DFT results

[r²SCAN+rVV10] hydroxylated (-111) facet of m-HfO2 bearing 2.3 terminal and 2.3 bridging OH groups plus 2.3 adsorbed H2O per nm², C atom (in C4F5; bonded to C and F, and to O of the surface) of reacted hexafluorobutadiene (split into F (on Hf) and C4F5 (on O)), at a coverage of 0.76/nm² (remark: other products may be lower): C–C bond length = 1.35 Å, C–F bond length = 1.37 Å, adsorbate–surface C–O bond length = 1.27 Å, height above the topmost non-hydrogen atom of the adsorbate-free surface = 1.1 Å
[PBEsol at r²SCAN's lattice] 4H-SiC (space group P63mc), vanadium (V, which isn't a vacancy) on Si's site next to interstitial C, 4H polytype, charge 0, Cs symmetry: C–C bond length at the defect = 1.364 Å